At the rev-vdW-DF2 level, the SiH$_{3}$Cl* → SiH$_{2}$Cl* + H* step on Si-terminated NbSi$_{2}$(10-12) at a CH$_{3}$O precoverage of 7.8 nm⁻² (surface cell area 1.53 nm²) (remark: this method missed its lab check on clean surfaces' barriers; the surface itself rearranges; the layer rearranges into a higher form than its reference, and a lower one may exist; the barrier may be far too high, as the top wasn't joined to the reactant; no saddle, as the path falls straight to the products) shows an energy of the proposed path's top above the separately adsorbed products of 0.80 eV and an energy of the proposed path's top relative to the gas-phase reactant of 0.57 eV.
At the RPBE//rev-vdW-DF2 level, Si$_{3}$H$_{8}$* → SiH$_{3}$SiH$_{2}$* + SiH$_{3}$* on tetragonal MoSi$_{2}$(112) (Si-terminated) with 14.5 F/nm² preadsorbed (surface cell area 1.24 nm²) (remark: the surface itself rearranges; the layer rearranges into a higher form than its reference, and a lower one may exist; an adsorbed state may be short-lived; the layer has a lower arrangement that the search missed; counts from the reactant's rearranged layer; may include a further rebuilding of the surface; no saddle, and the path may rise further) shows an energy of the proposed path's top above the separately adsorbed products of 0.94 eV.